VAs$_{3}$O$_{9}$ (space group Cc)
functional: r2SCAN
largest spin moment on one atom: 1.810 μB

sodium antimonate (space group P4/mbm)
functional: vdW-DF2
mean electron effective mass: 0.36 m_e

HfSiC$_{2}$ (space group R3m)
functional: GW (G₀W₀@PBE)
computed smallest direct gap: 1.720 eV

rhombohedral barium titanate
functional: GW (G₀W₀@PBE)
computed band gap: 4.29 eV
measured: BaTiO3 (P4mm): band gap = 3.3 eV (n-type)